Calculations on the P-for-Ge or P-for-Si substitution at the heterointerface of SiO2 on (001)-oriented Si0.5Ge0.5 (incorporated dose: 0.81x10^14 at/cm2) with DFT-r2SCAN (remark: an idealized interface; this method failed its lab check) yield an interfacial segregation energy relative to bulk Si0.5Ge0.5 of -0.28 eV.

Calculations on the interface between crystalline Zr3TiN4 and amorphous ZrO2, with 2 interfacial O atoms per nm² with DFT-r2SCAN (remark: a learned potential made the glass) yield a separated-electrode WF of 4.643 eV and a rigid work of separation of 4.451 J/m2.

With r²SCAN with HSE06 band edges, we obtain for a film of TiCu2Al on ZnO(0001) (remark: this method failed its lab check) a ΦBn of -0.48 eV and a ΦBp of 2.98 eV.

With DFT-r2SCAN, we obtain for a film of PdGa5 on AlN(0001) a specific interfacial energy of 1.55 J/m2.

Calculations on AgScSe2(10-12) covered by Mg(10-11) with r²SCAN+rVV10 with HSE06 band edges (remark: this method failed a lab check: a barrier's change between two metals on one substrate) yield a ΦBn of 0.27 eV and a ΦBp of 1.08 eV.

With r²SCAN+rVV10 with HSE06 band edges, we obtain for Cm InGa3N4(010) [wurtzite (11-20)] on Pnnm OsP2(001) a barrier height for holes going from InGa3N4 to OsP2 of -1.28 eV and a barrier height for electrons going from OsP2 to InGa3N4 of -0.47 eV.

With r²SCAN+rVV10, we obtain for Ta2C(01-11) deposited on Mg3NF3(100) (remark: this method failed a lab check: work of separation) a work per unit area to separate the interface into two free surfaces of 1.44 J/m2.

Calculations on BaAg2(112) deposited on cubic HfO2(111) with r²SCAN+rVV10 yield a minimum interfacial distance of 2.48 Å and a dipole potential step across the interface of -0.45 eV.

Calculations on LaAlO3(10−14) covered by Ag(001) with r²SCAN+rVV10 yield an interlayer distance at the interface of 2.14 Å.

With DFT-r2SCAN, we obtain for a film of MoNi3 on InAlP2(001) a specific interfacial energy of 0.09 J/m2.

With DFT-r2SCAN, we obtain for a film of Zn on BP(001) a specific interfacial energy of 0.93 J/m2.

With r²SCAN+rVV10, we obtain for ZnTe(110) deposited on Ta3N5(001) a work per unit area to separate the interface into two free surfaces of 0.60 J/m2, a minimum interfacial distance of 1.97 Å and a dipole potential step across the interface of 0.23 eV.

With r²SCAN+rVV10, we obtain for LaH2(110) deposited on Lu2Sn2O7(110) a minimum interfacial distance of 2.17 Å and a dipole potential step across the interface of -1.60 eV.

Calculations on I4/mmm Ca4Sb2O(001) on P63/mmc BaNiO3(11-20) with r²SCAN+rVV10 yield a work per unit area to separate the interface into two free surfaces of 1.34 J/m2, a minimum interfacial distance of 2.07 Å and a dipole potential step across the interface of -0.35 eV.

With r²SCAN+rVV10, we obtain for I4/m Nb4N5(100) on P-4m2 InGaSb2(001) [zincblende (100)] (remark: this method failed a lab check: work of separation) a work per unit area to separate the interface into two free surfaces of 1.30 J/m2.

With r²SCAN+rVV10, we obtain for IrO2(110) deposited on In2Si2O7(010) a minimum interfacial distance of 2.09 Å and a dipole potential step across the interface of 0.41 eV.